Computed values

| Crystal | Symmetry | System | Functional | Remark | Quadrupole coupling eQVzz/h of ¹⁷O [MHz] | Net spin on the atom (in its Voronoi cell) [electrons] |
|---|---|---|---|---|---|---|
| ferroelectric orthorhombic HfO2 | - | oxygen divacancy (VO–VO), charge -1, spin 1/2, on the O site with 4 Hf at a mean 2.18 Å and the O site with 4 Hf at a mean 2.18 Å, about C1 symmetry, nucleus: O with 3 Hf at 2.02 to 2.16 Å, 3.59 Å from the atom with the most spin | r²SCAN on HSE06 geometries | this charge is never the stable one; the electron may be partly the host's own | 1.76 | 0.042 |
| α-quartz SiO2 | P3221 | C on O's site next to Sn on Si's site, charge +1, spin 1/2, about C1 symmetry, nucleus: O with 1 Si at 1.61 Å and 1 Sn at 1.97 Å, 2.83 Å from the atom with the most spin | r²SCAN on HSE06 geometries | this charge is never the stable one | -3.42 | 0.009 |
| α-Al2O3 | - | Zn substituting for Al (ZnAl), charge 0, spin 1/2, about C1 symmetry, nucleus: O with 3 Al at 1.83 to 1.94 Å and 1 Zn at 2.12 Å, 2.6 Å from the atom with the most spin | r²SCAN on HSE06 geometries | - | 1.54 | 0.042 |
| ZnGaInO4 | P2/m | Co substituting for Ga (CoGa), Ga and Zn ordered in rows, charge +1, spin 3/2, about Cs symmetry, nucleus: O with 1 Co at 1.84 Å and 3 In at 2.31 to 2.32 Å, 1.84 Å from the atom with the most spin | r²SCAN on HSE06 geometries | the ground state is unsure | -5.75 | 0.001 |